* the reaction CH3OH* → CH3* + OH* on Ir(111) precovered with 2.9 CH2CHCH2 per nm², 1.03 nm² cell: rev-vdW-DF2 (remark: this method missed its lab check on clean surfaces' barriers; the program warned about an electronic state; a lower path, on which other bonds change too, may exist; it binds differently on the clean surface) ETS(covered) − ETS(clean), both relative to the gas phase 0.03 eV
* reaction RuCl2(CO)3* + H* → RuCl(CO)3* + HCl* on Ru/Si-terminated CsCl-type RuSi(110) precovered with 10.3 H per nm², 0.97 nm² cell: RPBE//rev-vdW-DF2 (remark: the clean surface was searched harder than the layer) ETS(covered) − ETS(clean), both relative to the gas phase 1.35 eV
* reaction Ru(CH3)Cp(CO)2* → Ru(CH3)(CO)2* + (Cp)* on Ru(0001) precovered with 1.9 (Cp) per nm², 1.59 nm² cell: rev-vdW-DF2 (remark: this method missed its lab check on clean surfaces' barriers; only an estimate, as no saddle converged; the clean surface's value is doubtful; it binds differently on the clean surface) ETS(covered) − ETS(clean), both relative to the gas phase -0.19 eV
* the reaction HCOOH* → CHOH* + O* on Rh(111) precovered with 1.9 (EtCp) per nm², 1.57 nm² cell: r²SCAN+rVV10//rev-vdW-DF2 (remark: the same calculation in rev-vdW-DF2 missed its lab check on clean surfaces' barriers; the slab's lower magnetic state isn't used; the clean surface's cell may differ in width) ETS(covered) − ETS(clean), both relative to the gas phase -0.01 eV
* dissociation of adsorbed MoOF4 into adsorbed MoF4 and O on CO-precovered Mo(110) (10.7 CO per nm²), 1.12 nm² cell: optB88-vdW//rev-vdW-DF2 (remark: the same calculation in rev-vdW-DF2 missed its lab check on clean surfaces' barriers; the barrier may be far too high, as the path may not begin at the reactant's lowest pose; the saddle has no imaginary mode on a rigid slab; it binds differently on the clean surface) ETS(covered) − ETS(clean), both relative to the gas phase 3.21 eV
* adsorbed SiH3Cl → adsorbed SiH3 + adsorbed Cl on Co/Si-terminated CoSi(100) bearing 1.3 iPr-amd ligands per nm², 1.56 nm² cell, iPr-amd: N,N'-diisopropylacetamidinate: r²SCAN+rVV10//rev-vdW-DF2 (remark: the same calculation in rev-vdW-DF2 missed its lab check on clean surfaces' barriers; the barrier may be too high, as the path starts above the reactants' lowest state; the slab's lower magnetic state isn't used; the clean surface's value is doubtful; the clean surface's cell may differ in width) ETS(covered) − ETS(clean), both relative to the gas phase 0.02 eV
* TiI4* → TiI3* + I* on the Si-terminated C54 TiSi2(111) surface with 5.9 I/nm² preadsorbed, 1.36 nm² cell: r²SCAN+rVV10//rev-vdW-DF2 (remark: the same calculation in rev-vdW-DF2 missed its lab check on clean surfaces' barriers; the layer has a lower arrangement that the search missed; the surface itself rearranges; only an estimate, as no saddle converged; it binds differently on the clean surface; the clean surface's value is doubtful) ETS(covered) − ETS(clean), both relative to the gas phase 3.57 eV
* the reaction H2* → 2 H* on Al/Sc-terminated Al3Sc(111) precovered with 8.6 Cl per nm², 1.16 nm² cell: RPBE//rev-vdW-DF2 (remark: it binds differently on the clean surface) ETS(covered) − ETS(clean), both relative to the gas phase 0.49 eV